gas-phase dissociative ionization e⁻ + SiMe2(NHSiMe3) → SiMe2 + NHSiMe3⁺ (rearranged) + 2 e⁻
functional: CCSD(T)//ωB97X-D3(BJ)
remark: not checked against measurements
thermodynamic energy threshold E_thr at 0 K: 9.40 eV

amorphous SiO2 with 4.1 OH per 100 Å² of surface, reaction [C2H3O2]* + Hf(NMe2)4 → NMe2* + [C2H3O2]Hf(NMe2)3 (Hf(NMe2)4 = tetrakis(dimethylamido)hafnium) at a full inhibitor layer of acetic acid (bound by AcOH + OH* → C2H3O2* + H2O; 3.4 per nm²), less one molecule per cell,, 1.45 nm² surface unit cell, gas-phase pressure of 10 Pa
functional: transition-state theory on optB88-vdW//r2SCAN+rVV10
remark: not checked against measurements; an unconfirmed saddle; one patch of a glass that a learned potential made; the slab has a lower form; with estimated vibrations
log10 of the rate constant from the adsorbed state in s⁻¹ at 250 °C: 9.3

Ru in Fm-3m, #225, Hf substituting for Ru at an intrinsic stacking fault (ISF) on (111), bulk site taken as the zero of energy
functional: r2SCAN (VASP)
remark: not checked against measurements
site energy at 1.1 Å from the fault center (hexagonal stacking): 0.456 eV
E_seg (cubic stacking, 3.2 Å from the fault midplane): 0.091 eV
E_seg (cubic stacking, 5.4 Å from the fault midplane): -0.086 eV
E_seg (cubic stacking, 9.8 Å from the fault midplane): -0.012 eV

0°-aligned WSe2 bilayer undergoing interlayer slip from AbA-BcB to AbA-CaC stacking, compressive normal stress of 1 GPa across the layers, letters run bottom to top, capital letters denote anions
functional: r2SCAN+rVV10
remark: this method missed its lab check
domain wall width w_shear (FK model): 3.74 nm

clean W(110), ordered monolayer of the alkyne C8H6 (R-C≡CH → RCC* + ½ H2, R = phenyl), packing density 3.54 molecules/nm², 1 per supercell
functional: rev-vdW-DF2
remark: not checked against measurements
per-molecule reaction energy ΔE_r (from the uncoated surface and gaseous reactant, ΔE_r < 0 favorable): -4.10 eV
ΔE_rxn per unit area (vs uncoated surface + gas, negative if exothermic): -14.5 eV/nm²
substrate workfunction (WF) before SAM deposition: 5.06 eV

Cl-covered Si(111), reaction GeCl2(g) + Cl* → GeCl3* (insertion in a surface bond) at a surface Si atom, 1.15 nm² cell
functional: transition-state theory on HSE06-D3(BJ)//r2SCAN+rVV10 with a ωB97M-V cluster correction
remark: not checked against measurements
lg(r/s⁻¹) per vacant site for reaction from the gas phase at 400 °C and 1 Torr: -10.1
lg(r/s⁻¹) per vacant site for reaction from the gas phase at 600 °C and 1 Torr: -7.6
lg(r/s⁻¹) per vacant site for reaction from the gas phase at 800 °C and 1 Torr: -5.9
lg(r/s⁻¹) per vacant site for reaction from the gas phase at 1000 °C and 1 Torr: -4.8
log10 of the first-order rate constant in s⁻¹ for barrier crossing from the adsorbed state at 400 °C: -1.7
log10 of the first-order rate constant in s⁻¹ for barrier crossing from the adsorbed state at 600 °C: 1.3

clean Cu(111), surface Cu atom (bonded to 9 Cu, and to C of the adsorbate; 0.1 Å above the adsorbate-free surface's top heavy atom; one of 3 alike) beside intact adsorbed benzaldehyde, coverage = 1.14/nm2
functional: PBEsol ΔSCF on r2SCAN+rVV10 geometries
remark: its lab check passed, but had no case like this
Cu 2p3/2 core-level binding energy (CLBE, Fermi-level reference, aligned to one measured peak): 932.89 eV
XPS chemical shift of Cu 2p3/2 from the substrate component: 0.08 eV

amorphous InGaZnO4 with 6.9×10¹⁴ OH/cm², reaction O-Sn(OMe)3* + H2O → O-Sn(OH)(OMe)2* + MeOH (co-reactant's ligand exchange; following O-H* + Sn(OMe)4 → O-Sn(OMe)3* + MeOH; the grafted Sn is bonded to one O and one OH of the surface), in-plane supercell area 1.16 nm²
functional: r2SCAN+rVV10
remark: not checked against measurements; one patch of a glass that a learned potential made
ΔE_ads before reaction (negative if bound): -1.13 eV
E(separated products) − E(separated reactants): 0.23 eV
energy of the separated products relative to the separated reactants, at the best site found: -0.01 eV
product-complex energy relative to the separated reactants (products adsorbed, not yet desorbed): -0.72 eV
desorption energy E_des (gaseous product): 0.94 eV

initially bare Si0.5Ge0.5(100), with buckled dimers (p(2×2)), after adsorbing 4.9 HCl per nm², 1.23 nm² slab cell
functional: r2SCAN+rVV10
remark: a rebuilt layer, which a real surface needn't reach; from a provisional projection; one random arrangement of the alloy
mean ICOHP for H-Ge pairs where the added H binds to 1 Ge: -6.13 eV
average covalent bond order ICOBI between H and Ge for newly added H bonded to 1 Ge: 0.93

a stack of amorphous SiO2 between TaN(001) electrodes with 4.0 more O per nm², interface 1
functional: hybrid DFT (HSE06)
remark: one small model of the interface; this method failed its lab check on electron barriers
hole barrier height from the Fermi level to the oxide VBM: 4.13 eV

N vacancy with added O near the interface of SiO2 on Si3N4, d_int = 1.1 Å (in a-SiO2, from interface #1)
functional: hybrid DFT (HSE06)
remark: one site in one model
total spin moment in charge state 0: 1 μ_B
shortest interatomic distance from the O atom to a bonded neighbour, Si, charge state 0: 1.611 Å
IAO charge on the oxygen atom (q = 0): -0.92 e
largest atomic Hirshfeld spin population, on Si, charge state 0: 0.52 μ_B

H_i point defect near the interface of a-ZrO2 on a-Al2O3, d = 2.7 Å from interface 1 into a-Al2O3, bonding: 1 O (q = +1), 1 Al (q = -1)
functional: DFT (r2SCAN)
remark: one site in one model; the same calculation in HSE06 missed its lab check
effective Hubbard correlation energy U of the defect at charge 0: -3.09 eV

single Mn atom on freestanding pristine monolayer 1T-HfSe2, at the saddle point for penetration through the sheet
functional: r2SCAN+rVV10
structural deformation energy of the sheet: 2.71 eV

bilayer of H-WSTe (S-W-Te from the bottom) on WSe2 with its upper layer shifted 7/12 of the cell's long diagonal from AbA AcA stacking, sites lettered from the bottom, anions in capitals, strained to a common lattice, AbA BaB is at 1/3
functional: r2SCAN+rVV10
remark: not checked against measurements
energy relative to AbA BaB stacking: 18.61 meV per unit cell
distance from the top atomic plane of the lower layer to the bottom atomic plane of the upper layer: 3.250 Å
potential step ΔV (upper minus lower vacuum): 1393.1 mV

gas-phase ion-pair formation e⁻ + GeCpMe3 → GeCpMe2⁺ + CH3⁻ + e⁻
functional: r2SCAN-D4//ωB97X-D3(BJ)
remark: not checked against measurements
thermodynamic energy threshold E_thr at 0 K: 9.00 eV

splitting of adsorbed C2 into 2 adsorbed carbon atoms on the silicon-terminated (111) face of CoSi2
functional: harmonic transition-state theory on rev-vdW-DF2
remark: this method missed its lab check on barriers; the surface itself rearranges; the saddle has no imaginary mode on a rigid slab; the barrier may be too low, as DFT didn't follow the whole path
log10 of the backward rate constant in site⁻¹ s⁻¹ at 300 °C and unit coverages: 7.7